DFT results

- magnesium zinc telluride MgZn2Te3 [P3m1, no. 156]: PET-OMAD-S (machine-learned potential) mean lattice thermal conductivity at 300 K 10.28 W/(m K), lattice thermal conductivity across the c axis at 300 K 10.63 W/(m K), lattice thermal conductivity along the c axis at 300 K 9.561 W/(m K), mean lattice thermal conductivity at 300 K with a single isotope of each element 10.57 W/(m K)
- Pb2Sn2SeTe3 [R3m]: DFT (PBEsol) volume 31.0 Å³/atom
- In2SbS [P4/mmm, no. 123]: MS2 (remark: doubtful) mean Fermi velocity 9.333 10⁵ m/s
- SrCaPt3Zn [R3m], -0.75% uniaxial strain along [1-100]: BEEF-vdW density of states within about 0.2 eV of the Fermi level 0.328 states/eV per atom, energy relative to the unstrained cell 0.487 meV/atom, uniaxial stress, positive in tension -1.025 GPa
- Nb2Ti2CN3 [P2/m]: SevenNet-0 (machine-learned potential) lowest optical phonon at the zone centre (negative if imaginary) 124.8 cm⁻¹
- barium magnesium copper arsenide BaMgCuAs2 [I-4m2, no. 119]: HSE06 hybrid DFT (remark: doubtful: it relaxed to a cell whose proportions differ from the given one's by over 8%) bulk modulus 52 GPa
- AgAuIn2 intermetallic [Amm2, no. 38], at the lattice parameters of AgZnIn2: DFT (PBEsol) (remark: doubtful) mean Fermi velocity 11.37 10⁵ m/s
- NiGeSb [R-3m]: DFT (PBEsol) lowest optical phonon at the zone centre (negative if imaginary) 39.30 cm⁻¹
- MoRu2Cu intermetallic [I4/mmm, no. 139]: DFT-LDA density of states within about 0.2 eV of the Fermi level 1.025 states/eV per atom, mean Fermi velocity 3.744 10⁵ m/s
- Sb2Ga2PAs3 [Pmm2]: DFT (PBEsol) formation energy 0.15 eV/atom
- Zn3PI3 [Pm, no. 6], -3.6% uniaxial deformation along [100]: DFT (PBEsol) static dielectric constant 9.4
- L12 Cu3Pd [Pm-3m, no. 221]: HSE03 calculated band gap 0.00 eV; vs observed: Cu3Pd (Fm-3m): band gap = 0 eV (a metal, no gap)